First-principles data

| compound | space group | case | method | remark | result |
|---|---|---|---|---|---|
| CoSi2 | Fm-3m | randomly placed Al atoms on Si sites, 5.8 per 100 lattice sites, or 9% of the Si sites | DFT-PBEsol | - | closest Al···Al contact 2.68 angstrom; smallest separation between any aluminum atom and its nearest cobalt neighbour 2.32 angstrom; smallest separation between any aluminum atom and its nearest silicon neighbour 2.62 angstrom; closest Co···Co contact 3.57 angstrom; smallest separation between any cobalt atom and its nearest silicon neighbour 2.25 angstrom; closest Si···Si contact 2.60 angstrom |
| amorphous solid Ti48Al12N40 | - | quenched from the melt | DFT-PBEsol | a learned potential made the glass | Al–Al distance of closest approach 2.51 angstrom; minimum Al–N pair distance r_min 1.83 angstrom; minimum Al–Ti pair distance r_min 2.49 angstrom; N–N distance of closest approach 2.40 angstrom; minimum N–Ti pair distance r_min 1.89 angstrom; Ti–Ti distance of closest approach 2.52 angstrom |
| amorphous solid Sc2Al | - | quenched from the melt | DFT-PBEsol | a learned potential made the glass | Al–Al distance of closest approach 2.50 angstrom; minimum Al–Sc pair distance r_min 2.66 angstrom; Sc–Sc distance of closest approach 2.70 angstrom |